First-principles data

Cd2ZnTe3 [I-4m2, #119] | revPBE+D3(BJ) (remark: doubtful: it includes the strain energy of another functional's geometry) | formation enthalpy: -0.2 eV/atom
NbReSi4(100) [C2/m, #12], d_slab = 11.9 Å | PBE | surface energy γ: 1.9 J m⁻²
HfZrS4 [Pc, #7] | r2SCAN | average volume per atom: 20 Å³/atom
GeSiN2O [Cc], (010) surface, 11.4 Å film | SevenNet-0 (machine-learned potential) | surface energy γ: 1.8 J m⁻²